compound	symmetry	system	theory	remark	result
amorphous ternary oxide containing indium and zinc in a mole ratio of 5 to 1	-	In atom (bonded to 6 O; 3.84 Å from the defect) at interstitial H (charge -1; as H on metal; nearest metals Zn at 1.7 Å, In at 2.2 Å, In at 2.4 Å, Zn at 3.1 Å and In at 3.1 Å)	HSE06 on r2SCAN geometries	such values missed their lab check, which had only other elements; a learned potential made the glass; usually not the lowest form at this charge; includes a lasting rearrangement of the glass	nuclear quadrupole interaction constant C_Q(¹¹⁵In) -294 MHz
CuAu-ordered Ga<sub>0.5</sub>Al<sub>0.5</sub>As	P-4m2	point defect Ba<sub>Al</sub>, ordered phase of the alloy	HSE06 hybrid DFT	not checked against measurements	q<sub>max</sub> (stable charge states) 1 e; lowest stable defect charge state -1 e
β-gallium sesquioxide	C2/m	point defect W<sub>Ga</sub>, on the octahedral Ga site, q = +2, 1 unpaired e⁻, free-carrier scattering neglected, N<sub>d</sub> = 1×10²⁰ cm⁻³	r2SCAN + T-matrix and Boltzmann transport	this method missed its lab check on dopants that give free carriers; the defect's scattering is probably a little low; leaves out scattering by the defect's spin or reorientation; the longest shear waves are probably too slow	average rate of phonon scattering by defects at 1 THz 0.59 ns⁻¹
B3 aluminium antimonide	-	point defect Mn<sub>Al</sub>, 1 × 10^20 defects per cm^3, each with charge -1 and 5 unpaired electrons, no phonon scattering by free carriers	r2SCAN + T-matrix and Boltzmann transport	this method missed its lab check on dopants that give free carriers; the defect's scattering is probably a little low; leaves out scattering by the defect's spin or reorientation	mean phonon-defect scattering rate τ⁻¹ at 0.5 THz from the force-constant perturbation V<sub>K</sub> alone 0.039 ns⁻¹; mean phonon-defect scattering rate τ⁻¹ at 1 THz from the force-constant perturbation V<sub>K</sub> alone 0.88 ns⁻¹; mean phonon-defect scattering rate τ⁻¹ at 1.5 THz from the force-constant perturbation V<sub>K</sub> alone 17 ns⁻¹; mean phonon-defect scattering rate τ⁻¹ at 2 THz from the force-constant perturbation V<sub>K</sub> alone 51 ns⁻¹; mean phonon-defect scattering rate τ⁻¹ at 3 THz from the force-constant perturbation V<sub>K</sub> alone 31 ns⁻¹
reaction Sc(acac)3* → Sc(acac)2* + acac* on Al/Sc-terminated Al3Sc(111) precovered with 6.9 H per nm²	-	2.03 nm² cell, acac: acetylacetonate	harmonic transition-state theory on RPBE//rev-vdW-DF2	the search may have missed a lower arrangement of the layer; DFT didn't follow the whole path; may be too fast, as any rise to the separated fragments isn't counted; the reactant is unbound in this method, so this means little	log10 of the forward rate coefficient in s⁻¹ at 200 °C 5.9; log10 of the forward rate coefficient in s⁻¹ at 300 °C 7.3; log10 of the forward rate coefficient in s⁻¹ at 400 °C 8.3
amorphous ternary oxide containing gallium and zinc in a mole ratio of 1 to 5	-	Ga atom (bonded to 4 O; 3.12 Å from the defect) at an O vacancy (charge 0; the missing O was bonded to 1 Ga and 2 Zn; nearest metals Ga at 1.5 Å, Zn at 1.5 Å, Zn at 1.8 Å, Ga at 3.1 Å and Zn at 3.2 Å)	r2SCAN meta-GGA	not checked against measurements; a learned potential made the glass; with the core hole its sign may differ	initial-state Ga 1s core-level binding energy shift relative to the Ga average in the defect-free film 0.22 eV; initial-state Ga 1s core-level shift (CLS) from the same atom's binding energy in the pristine structure 0.12 eV
amorphous In-Ga-Zn oxide (In:Ga:Zn = 10:1:1)	-	O atom (neighbours In at 2.15 Å (which has 5 O), In at 2.16 Å (5 O), In at 2.16 Å (4 O), In at 2.52 Å (5 O); 2.48 Å from the defect) at an O vacancy holding one H (charge -1; as H on metal; the missing O was bonded to 3 In and 1 Ga; nearest metals In at 1.8 Å, Ga at 1.9 Å, In at 2.4 Å, In at 2.8 Å and In at 3.4 Å)	r2SCAN ΔSCF	not checked against measurements; a learned potential made the glass; it may ionize in a larger cell; metals trap two of the electrons, and in HSE06 such forms are almost never as stable as charge +1; without the cell's charged background, about 0.2 eV higher per unit of positive charge	core-electron binding energy shift ΔCEBE of O 1s from the O mean in the defect-free film -0.23 eV
added Ni atom in a-SiOCN (11% H)	-	E<sub>F</sub> at midgap	HSE06 on r2SCAN geometries	not checked against measurements; the glass is a bond-switching model	most stable charge state 0.00 e